First-principles data

| Formula | Space group | System | Theory | Remark | E$_{surf}$ [J m-2] |
|---|---|---|---|---|---|
| lanthanum gold germanide (La$_{2}$AuGe) | P4/mmm, No. 123 | (110) surface plane, t$_{film}$ = 5.1 Å | r2SCAN | - | 0.75 |
| silver aluminum sulfide (AgAlS$_{2}$) | Pna2$_{1}$, No. 33 | (010) surface plane, t$_{film}$ = 11.8 Å | r2SCAN | - | 0.53 |
| potassium silver fluoride (KAgF$_{6}$) | R$\bar{3}$m, No. 166 | (11$\bar{2}$0) surface plane, t$_{film}$ = 3.8 Å | LDA | - | 0.26 |
| Zr8Bi | I4/mmm | (001) surface, 4.2 Å film | r2SCAN | - | 1.41 |
| double perovskite MgLa$_{2}$IrO$_{6}$ | - | (010) surface plane, t$_{film}$ = 8.4 Å | PBEsol | - | 1.46 |
| Zr$_{2}$Ga intermetallic | P6$_{3}$/mmc, No. 194 | (10$\bar{1}$0) surface plane, t$_{film}$ = 8.3 Å | r²SCAN+D3(BJ) | - | 2.32 |
| Mg$_{2}$YAu$_{2}$ intermetallic | I4/mmm, No. 139 | (100) surface plane, t$_{film}$ = 4.0 Å | PBEsol | - | 1.07 |
| cesium zinc indium phosphide (CsZnInP$_{2}$) | C2/m, No. 12 | (010) surface plane, t$_{film}$ = 6.2 Å | HSE06 | - | 0.50 |
| InGa$_{3}$N$_{3}$As | Cm, No. 8 | (010) surface plane, t$_{film}$ = 8.7 Å | r²SCAN+D4 | - | 0.65 |
| NiCu5 | P-3m1 | (10-10) surface, 6.5 Å film | r2SCAN | - | 1.91 |
| platinum palladium telluride (PtPdTe$_{4}$) | C2/m, No. 12 | (110) surface plane, t$_{film}$ = 7.9 Å | r2SCAN | - | 0.65 |
| MgScNi intermetallic | P4/mmm, No. 123 | (101) surface plane, t$_{film}$ = 9.1 Å | LDA | doubtful: it includes the strain energy of another functional's geometry | 1.59 |
| Y$_{2}$Au$_{2}$Bi intermetallic | P4/mbm, No. 127 | (100) surface plane, t$_{film}$ = 11.8 Å | HSE06 | doubtful: it includes the strain energy of another functional's geometry | 1.07 |
| molybdenum zinc indium fluoride (MoZnInF$_{6}$) | P312, No. 149 | (11$\bar{2}$0) surface plane, t$_{film}$ = 11.0 Å | MACE-MPA-0 (machine-learned potential) | - | 0.49 |
| NbAu$_{2}$ intermetallic | P6/mmm, No. 191 | (11$\bar{2}$0) surface plane, t$_{film}$ = 9.2 Å | PET-OMat-S (machine-learned potential) | - | 1.62 |
| ordered Mg$_{0.25}$Zn$_{0.75}$S | Cm, No. 8 | (010) surface plane, t$_{film}$ = 9.6 Å | r2SCAN | - | 0.52 |
| Mn2AsSb | P-6m2 | (11-20) surface, 5.6 Å film | r2SCAN | - | 0.99 |
| BaMgAuGa$_{2}$ intermetallic | Imm2, No. 44 | (100) surface plane, t$_{film}$ = 8.9 Å | r2SCAN | - | 0.88 |
| CaAuIn$_{2}$ intermetallic | Cmcm, No. 63 | (010) surface plane, t$_{film}$ = 10.8 Å | vdW-DF-cx | doubtful: it includes the strain energy of another functional's geometry | 0.88 |
| hafnium zirconium niobium nitride (Hf$_{2}$Zr$_{2}$NbN$_{5}$) | I4mm, No. 107 | (110) surface plane, t$_{film}$ = 9.0 Å | HSE03 | doubtful: it includes the strain energy of another functional's geometry | 1.46 |
| HfNbMn$_{2}$ intermetallic | P4/mmm, No. 123 | (110) surface plane, t$_{film}$ = 6.5 Å | LDA | doubtful: it includes the strain energy of another functional's geometry | 2.85 |
| Mg$_{7}$Pd$_{2}$Ag intermetallic | P3m1, No. 156 | (11$\bar{2}$0) surface plane, t$_{film}$ = 6.9 Å | HSE06 | doubtful: it includes the strain energy of another functional's geometry | 0.80 |
| scandium sulfide (Sc$_{2}$S$_{3}$) | C2/c, No. 15 | (010) surface plane, t$_{film}$ = 21.7 Å | r²SCAN+D3(BJ) | - | 0.71 |
| Ga$_{2}$NP | Pmc2$_{1}$, No. 26 | (110) surface plane, t$_{film}$ = 6.1 Å | HSE06 | - | 0.69 |
| hafnium titanium germanide (HfTiGe) | I4/mmm, No. 139 | (001) surface plane, t$_{film}$ = 7.4 Å | r2SCAN | - | 1.89 |
| hafnium cobalt nitride (Hf$_{2}$CoN$_{2}$) | I4/mmm, No. 139 | (001) surface plane, t$_{film}$ = 5.8 Å | PBEsol | - | 1.65 |
| Sc$_{4}$Zn$_{3}$Al intermetallic | R$\bar{3}$m, No. 166 | (11$\bar{2}$0) surface plane, t$_{film}$ = 9.4 Å | PBEsol | - | 1.49 |
| Al$_{5}$NAs$_{4}$ | Cm, No. 8 | (010) surface plane, t$_{film}$ = 3.8 Å | LDA | doubtful: it includes the strain energy of another functional's geometry | 0.68 |
| BaAuZnIn | R3m | (11-20) surface, 11.4 Å film | r2SCAN | - | 0.62 |
| lead tin telluride (Pb$_{5}$SnTe$_{6}$) | C2/m, No. 12 | (010) surface plane, t$_{film}$ = 13.6 Å | r2SCAN | - | 0.28 |
| La2Al2Ge | Cmcm | (100) surface, 8.2 Å film | r2SCAN | doubtful: the cells may differ in a second way, such as a distortion that only some of them made, so their differences needn't come from the stated change | 1.04 |
| Fe$_{5}$Co intermetallic | P$\bar{3}$m1, No. 164 | (11$\bar{2}$0) surface plane, t$_{film}$ = 4.0 Å | HSE12s | doubtful: it includes the strain energy of another functional's geometry | 1.98 |